First-principles data

MnTl₂NaCl₆ (space group I4/m, tetragonal), neutral Cl vacancy defect (Vac_Cl) (next to 1 Mn), 30-atom supercell, elemental reference states; PET-OMat-S (machine-learned potential); formation energy E_f: 1.10 eV
VCa₂O₃ (space group Immm, orthorhombic), neutral vanadium vacancy defect (Va_V), 36-atom supercell, elemental reference states; HSE06 hybrid DFT (remark: doubtful: it includes the strain energy of another functional's geometry); formation energy E_f: 2.23 eV
Co₃Fe₅B₄ (space group Cm, monoclinic), neutral B vacancy defect (Vac_B) (next to 2 B, 1 Co and 7 Fe), 36-atom supercell, elemental reference states; BEEF-vdW (remark: doubtful: it includes the strain energy of another functional's geometry); formation energy E_f: 1.43 eV
YMg₆Ca₂ (space group P6/mmm, hexagonal), neutral antisite Ca on the Mg sublattice (Ca_Mg), 27-atom supercell, elemental reference states; OFR2 (remark: doubtful: it includes the strain energy of another functional's geometry); formation energy E_f: 0.42 eV
WMo3STe7 (space group Cm), neutral Te vacancy (site 3 of 7), 24-atom cell, from the pure elements; r2SCAN+rVV10; formation energy E_f: 3.23 eV
In₇N₆As (space group P1, triclinic), neutral In vacancy defect (Vac_In) (site 5 of 7), 28-atom supercell, elemental reference states; DFT (PBEsol); formation energy E_f: 2.77 eV
Si₈CGe₇ (space group Cm, monoclinic), neutral O interstitial (Oᵢ), 32-atom supercell, elemental reference states; DFT (PBEsol); formation energy E_f: -0.60 eV
FeRu₂HfC (space group P4/mmm, tetragonal), neutral Ru vacancy defect (Vac_Ru), 30-atom supercell, elemental reference states; optPBE-vdW (remark: doubtful: it includes the strain energy of another functional's geometry); formation energy E_f: 1.05 eV
Sn₂Y₂La₂O (space group I4/mmm, tetragonal), neutral O vacancy defect (Vac_O), 35-atom supercell, elemental reference states; r2SCAN meta-GGA; formation energy E_f: 6.65 eV
Cd4SSe3 (space group P3m1), neutral S vacancy (site 1 of 2), 48-atom cell, from the pure elements; DFT (PBEsol); formation energy E_f: 2.80 eV
KGdS2 (space group R-3m), neutral Gd vacancy, 28-atom cell, from the pure elements; DFT (PBEsol); formation energy E_f: 9.81 eV
In3Ga4AlSb8 (space group Pm), neutral In-on-Ga antisite (site 4 of 4), 32-atom cell, from the pure elements; PET-OMat-S (machine-learned potential); formation energy E_f: 0.09 eV